Simulation summary

Hf2Ni2Sb (space group P4/mbm)
functional: r2SCAN
L* value: 78
a* value: 1
b* (CIELAB color): 6
CIELAB chroma C*: 6

TiNiPtGa (space group I-4m2, No. 119)
functional: r2SCAN
L* value: 79
a* value: -3
b* (CIELAB color): 5
CIELAB chroma C*: 6

YScPt2 (space group Amm2, No. 38)
functional: r2SCAN
L* value: 77
a* value: -3
b* (CIELAB color): 2
CIELAB chroma C*: 4

YBi2Cu2O4Se2 (space group I4/mmm)
functional: r2SCAN
L* value: 56
a* value: -2
b* (CIELAB color): 0.00
CIELAB chroma C*: 2

TiTaCrRh (space group F-43m, No. 216)
functional: r2SCAN
L* value: 85
a* value: -5
b* (CIELAB color): 3
CIELAB chroma C*: 5

Y6PtCu5 (space group Cmmm, No. 65)
functional: r2SCAN
L* value: 70
a* value: 2
b* (CIELAB color): 11
CIELAB chroma C*: 11

Au6ZnGa2 (space group C2/m)
functional: r2SCAN
L* value: 90
a* value: 0.00
b* (CIELAB color): 6
CIELAB chroma C*: 6

La2AuAl6Ge4 (space group R-3m, No. 166)
functional: r2SCAN
L* value: 74
a* value: 1
b* (CIELAB color): -1
CIELAB chroma C*: 2

LaScTaIr2 (space group I-4m2, No. 119)
functional: r2SCAN
L* value: 76
a* value: 3
b* (CIELAB color): 7
CIELAB chroma C*: 8

Sc6Sn2Si (space group P-62m)
functional: r2SCAN
L* value: 75
a* value: 0.00
b* (CIELAB color): 2
CIELAB chroma C*: 2

CrMnIrSi (space group F-43m, No. 216)
functional: r2SCAN
L* value: 75
a* value: -2
b* (CIELAB color): 0.00
CIELAB chroma C*: 2

MgPt4Cu3 (space group Pmma, No. 51)
functional: r2SCAN
L* value: 82
a* value: 1
b* (CIELAB color): 2
CIELAB chroma C*: 3

Y2Ir5P2 (space group P4/mmm, No. 123)
functional: r2SCAN
L* value: 79
a* value: 1
b* (CIELAB color): 1
CIELAB chroma C*: 1

Hf2C (space group R-3m, No. 166)
functional: r2SCAN
L* value: 73
a* value: 4
b* (CIELAB color): 10
CIELAB chroma C*: 11

MgZr6In (space group Pm-3, No. 200)
functional: r2SCAN
L* value: 84
a* value: 0.00
b* (CIELAB color): 0.00
CIELAB chroma C*: 0.00

Ta8Mn (space group I4/mmm, No. 139)
functional: r2SCAN
L* value: 76
a* value: 3
b* (CIELAB color): 2
CIELAB chroma C*: 4

Y2MgAg (space group Fm-3m, No. 225)
functional: r2SCAN
L* value: 73
a* value: 4
b* (CIELAB color): 3
CIELAB chroma C*: 5

Sc3Ru4Sn (space group R-3m, No. 166)
functional: r2SCAN
L* value: 71
a* value: -2
b* (CIELAB color): -1
CIELAB chroma C*: 2

RhPtGe4 (space group C2/c, No. 15)
functional: r2SCAN
L* value: 78
a* value: -1
b* (CIELAB color): 1
CIELAB chroma C*: 1

Cu6AlSn (space group Pmm2)
functional: r2SCAN
L* value: 71
a* value: 24
b* (CIELAB color): -11
CIELAB chroma C*: 27

LiCa4Ag3 (space group Pmm2, No. 25)
functional: r2SCAN
L* value: 89
a* value: 1
b* (CIELAB color): 4
CIELAB chroma C*: 4

TiIrCuZn (space group I-4m2, No. 119)
functional: r2SCAN
L* value: 80
a* value: -1
b* (CIELAB color): 5
CIELAB chroma C*: 5

TbCd3 (space group Cmcm, No. 63)
functional: r2SCAN
L* value: 81
a* value: 1
b* (CIELAB color): 6
CIELAB chroma C*: 7

Ti3Co4Sn (space group P4/mmm, No. 123)
functional: r2SCAN
L* value: 79
a* value: 0.00
b* (CIELAB color): 0.00
CIELAB chroma C*: 0.00